Computed values

The reaction O-H* + Mo(NMe2)4 → O-Mo(NMe2)3* + HNMe2 (Mo(NMe2)4 = tetrakis(dimethylamido)molybdenum) at a full inhibitor layer of bis(dimethylamino)dimethylsilane (bound by SiMe2(NMe2)2 + H* → SiC4H12N* + C2H7N; 2.1 per nm²), less one molecule per cell, on non-crystalline SiO2 with 4.1 surface OH groups per square nanometer (1.45 nm² surface unit cell, gas-phase pressure of 10 Pa) was studied in transition-state theory on HSE06-D3(BJ)//r2SCAN+rVV10 (remark: not checked against measurements; one patch of a glass that a learned potential made; the reference layer relaxed to a lower form; the slab has a lower form; with estimated vibrations), where its Arrhenius activation energy of the reaction from the adsorbed state (250 °C) equals 0.50 eV, its log10 of the rate constant of the reaction from the adsorbed state in s⁻¹ (250 °C) equals 6.3, its log10 of the reverse rate constant in s⁻¹ (250 °C) equals 7.7 and its log10 of the reaction probability per collision (250 °C) equals -5.4.
Within transition-state theory on r2SCAN+rVV10, the reaction O-H* + MoO2(acac)2 → O-MoO2(acac)* + Hacac (MoO2(acac)2 = bis(acetylacetonato)dioxomolybdenum) at a full inhibitor layer of acetylacetone (enol) (bound by Hacac + OH* → C5H7O2* + H2O; 3.6 per nm²), less one molecule per cell, on non-crystalline Al2O3 with 7.2 surface OH groups per square nanometer (1.11 nm² surface unit cell, gas-phase pressure of 10 Pa) (remark: not checked against measurements; crowded by its periodic images; from a constrained structure, not a true saddle; one patch of a glass that a learned potential made; the inhibitors move aside, over an unknown barrier; the slab has a lower form; the top may be a constrained point on the way into the layer; with estimated vibrations) is found to have a Arrhenius activation energy of the reaction from the adsorbed state (250 °C) of 1.06 eV, a log10 of the prefactor of the reaction from the adsorbed state in s⁻¹ (250 °C) of 10.0 and a log10 of the rate constant of the reaction from the adsorbed state in s⁻¹ (250 °C) of -0.2.
Within transition-state theory on r2SCAN+rVV10, the reaction HfI4 → HfI3* + I* at a full inhibitor layer of butylphosphonic acid (bound by BuPO3H2 → PC4H10O3* + ½ H2; 5.4 per nm²) on Cu (111), bare (1.48 nm² surface unit cell, gas-phase pressure of 10 Pa) (remark: not checked against measurements; a higher saddle may lie on the way; a surface atom is drawn up, over an unknown barrier; an inhibitor lifts off the surface, over an unknown barrier; an unconfirmed saddle; includes a rearrangement of the surface; the inhibitors move aside, over an unknown barrier; with estimated vibrations) is found to have a Arrhenius activation energy of the reaction from the adsorbed state (250 °C) of 0.63 eV, a log10 of the prefactor of the reaction from the adsorbed state in s⁻¹ (250 °C) of 12.7, a log10 of the rate constant of the reaction from the adsorbed state in s⁻¹ (250 °C) of 6.6 and a log10 of the forward rate per site in s⁻¹, ignoring the reverse reaction (250 °C) of -4.7.
The reaction C5HF6O2* + H2 → Hhfac + H* at a full inhibitor layer of hexafluoroacetylacetone (enol) (bound by Hhfac → C5HO2F6* + ½ H2; 2.8 per nm²) on clean TiN(100) (1.78 nm² surface unit cell, gas-phase pressure of 10 Pa) was studied in transition-state theory on rev-vdW-DF2//r2SCAN+rVV10 (remark: r2SCAN+rVV10 missed its lab check on layers' densities and losses; a higher saddle may lie on the way; an unconfirmed saddle; an upper limit; its electronic state is in doubt), where its Arrhenius activation energy of the reaction from the adsorbed state (250 °C) equals 1.61 eV, its log10 of the rate constant of the reaction from the adsorbed state in s⁻¹ (250 °C) equals -3.5 and its log10 of the reaction probability per collision (250 °C) equals -17.8.
Within transition-state theory on optB88-vdW//r2SCAN+rVV10, the reaction Hf(NMe2)4 → HfC8H24N4(H)* (in which the surface's O-H bond parts, with what it took from the surface in brackets; Hf(NMe2)4 = tetrakis(dimethylamido)hafnium) at a full inhibitor layer of isopropanol (bound by iPrOH + OH* → C3H7O* + H2O; 5.0 per nm²), less one molecule per cell, on non-crystalline HfO2 with 6.7 surface OH groups per square nanometer (1.19 nm² surface unit cell, gas-phase pressure of 10 Pa) (remark: not checked against measurements; one patch of a glass that a learned potential made; with estimated vibrations) is found to have a Arrhenius activation energy of the reaction from the adsorbed state (250 °C) of 1.00 eV, a log10 of the rate constant of the reaction from the adsorbed state in s⁻¹ (250 °C) of 0.3 and a log10 of the forward rate per site in s⁻¹, ignoring the reverse reaction (250 °C) of -9.0.
The reaction Ru(tmm)(CO)3 → Ru(tmm)(CO)2* + CO* (Ru(tmm)(CO)3 = tricarbonyl(trimethylenemethane)ruthenium) at a full inhibitor layer of CF3C2H4SH (bound by CF3C2H4SH → C3H4SF3* + ½ H2; 5.7 per nm²) on Ru (0001), bare (1.57 nm² surface unit cell, gas-phase pressure of 10 Pa) was studied in transition-state theory on optB88-vdW//r2SCAN+rVV10 (remark: not checked against measurements; from a constrained structure, not a true saddle; the inhibitors move aside, over an unknown barrier; with estimated vibrations), where its Arrhenius activation energy of the reaction from the adsorbed state (250 °C) equals 6.10 eV, its log10 of the rate constant of the reaction from the adsorbed state in s⁻¹ (250 °C) equals -46.3 and its log10 of the reaction probability per collision (250 °C) equals -61.2.
Within transition-state theory on optB88-vdW//r2SCAN+rVV10, the reaction Ge-H* + MoO2Cl2 → Ge-Cl* + MoHO2Cl on H-passivated Ge(100)-2×1 with each dimer atom bonded to one H (1.28 nm² surface unit cell, gas-phase pressure of 10 Pa) (remark: r2SCAN+rVV10 missed its lab check on sticking probabilities) is found to have a Arrhenius activation energy of the reaction from the adsorbed state (250 °C) of 0.76 eV, a log10 of the rate constant of the reaction from the adsorbed state in s⁻¹ (250 °C) of 4.9, a log10 of the reverse rate constant in s⁻¹ (250 °C) of 10.6 and a log10 of the reaction probability per collision (250 °C) of -7.5.
The reaction WF6 → WF5* + F* at a full inhibitor layer of butanethiol (bound by BuSH → C4H9S* + ½ H2; 6.1 per nm²), less one molecule per cell, on W (110), bare (1.48 nm² surface unit cell, gas-phase pressure of 10 Pa) was studied in transition-state theory on optB88-vdW//r2SCAN+rVV10 (remark: not checked against measurements; a lower path may exist; from a constrained structure, not a true saddle; the inhibitors move aside, over an unknown barrier; the reference layer relaxed to a lower form; the top may be a constrained point on the way into the layer; with estimated vibrations), where its Arrhenius activation energy of the reaction from the adsorbed state (400 °C) equals 1.05 eV, its log10 of the rate constant of the reaction from the adsorbed state in s⁻¹ (400 °C) equals 6.6, its log10 of the reverse rate constant in s⁻¹ (400 °C) equals 2.2 and its log10 of the forward rate per site in s⁻¹, ignoring the reverse reaction (400 °C) equals 4.1.